- LiAgPbSe2 in P2/c: GGA-PBEsol calculated band gap 0.47 eV
- Al1 Co1 Pt1 Ti1 in F-43m: WC density of states within about 0.2 eV of the Fermi level 0.745 states/eV per atom, mean Fermi velocity 2.176 10⁵ m/s, spin polarisation near the Fermi level -11.22 %, largest spin moment on one atom 1.308 μB
- Bi1 La1 Mg2 O6 in R3, R3 order with 62% unlike pairs: HSE06 hybrid DFT energy relative to the R3 order with 100% unlike pairs 78.96 meV/atom
- Al1 H5 Na2 in P4/mmm, +3.6% biaxial strain in the (110) plane, other dimensions held: DFT-LDA mean electron mass 0.42 electron masses
- C3 Si2 in Imma: HSE06 hybrid DFT calculated band gap 0.00 eV
- Hg3 Se4 Sn1 in I-42m: HSE06 hybrid DFT calculated band gap 0.74 eV
- α-oxygen (O), +2% uniaxial strain along [010]: r2SCAN+D3(BJ) (remark: doubtful: a reported test of magnetic order or of stability may not show what is said of it) net moment 1.00 μB per atom
- Br1 Ca2 H3 in P-3m1: TASK calculated smallest direct gap 3.393 eV
- Cu2 I6 Te1 in R-3: rVV10 hole mass (harmonic mean over directions) 0.615 m_e, shear modulus (Hill average) 7.76 GPa, Young's modulus (Hill average) 20.48 GPa, elastic constant C11 36.92 GPa, elastic constant C12 15.61 GPa
- Re1 S4 Se2 W2 in Cm: rev-vdW-DF2 energy of formation -0.64 eV per atom
- HfZr3Ti4Ge4 in Amm2, -2.4% biaxial strain in the (010) plane: r2SCAN meta-GGA density of states within about 0.4 eV of the Fermi level 0.880 states/eV per atom, energy relative to the unstrained cell 19.25 meV/atom, mean in-plane stress, positive in tension -7.696 GPa
- ordered Mo0.75W0.25S3 in Cm: r2SCAN meta-GGA hole mass (harmonic mean over directions) 0.798 m_e
- Mg2 N3 Ta1 in C2/c, +0.75% uniaxial strain along [010]: GGA-PBEsol hole mass (harmonic mean over directions) 0.589 m_e, energy relative to the unstrained cell 0.207 meV/atom, uniaxial stress, positive in tension 0.800 GPa
- Ga2AlN3 in C222: GAM volume 11.6 Å³ per atom
- Fe1 Pd2 Ti1 in I4/mmm: r2SCAN-L density of states within about 0.2 eV of the Fermi level 0.666 states/eV per atom, mean Fermi velocity 3.766 10⁵ m/s, spin polarisation near the Fermi level -40.53 %, largest spin moment on one atom 2.769 μB
- Br6 K2 Li1 Sc1 in I4/m: HSE06 hybrid DFT lattice constant a 7.400 Å, lattice constant c 11.02 Å, density 3.355 g/cm³, mean distance to the nearest neighbour 2.811 Å, shortest distance from Br to its first shell of neighbours 2.649 Å, longest distance from Br to its first shell of neighbours 2.853 Å